DFT results

Within PBEsol on HSE06 geometries, the iron-sulfur pair (Fe(Ga)–S(N)) in wurtzite GaN (charge +1, spin 5/2, about C3v symmetry, nucleus: Ga with 3 N at 1.91 Å and 1 S at 2.26 Å, 3.75 Å from the atom with the most spin, mean of 3 alike) (remark: the isotropic part lacks core polarization) is found to have a gallium-69 contact hyperfine constant of -1.61 MHz and a ⁶⁹Ga anisotropic hyperfine parameter b (A∥ = a + 2b) of 0.80 MHz.
The reaction SiMe3(NMe2) → SiMe3* + NMe2* (dissociative adsorption) on unpassivated Rh(111) surface (0.99 nm² surface cell) was studied in rev-vdW-DF2//r2SCAN+rVV10 (remark: not checked against measurements; its electronic state is in doubt; r2SCAN+rVV10's magnetism here may be an artefact), where its ΔE_rxn from the separated reactants to the product, at the most favourable site found equals -1.56 eV.